First-principles data

Zr5Pt3 (space group P63/mcm) was studied in r2SCAN meta-GGA (remark: +2.52 eV on another face), where its adsorption energy of H less that of CO by r2SCAN equals 1.71 eV.
NiPdGe2 (space group P2_1/m) was studied in r2SCAN meta-GGA (remark: +1.45 eV and +0.77 eV on other faces), where its adsorption energy of H less that of CO by r2SCAN equals 1.35 eV.
Within r2SCAN meta-GGA, Zr6RuO (space group P-1) (remark: +2.31 eV on another face) is found to have an adsorption energy of H less that of CO by r2SCAN of 2.70 eV.
Within r2SCAN meta-GGA, Cu3Si (space group P63/mmc) (remark: +0.74 eV on another face) is found to have an adsorption energy of H less that of CO by r2SCAN of 0.37 eV.
Within r2SCAN meta-GGA, Ni4Ga3Si (space group R3) (remark: +1.55 eV on another face) is found to have an adsorption energy of H less that of CO by r2SCAN of 1.15 eV.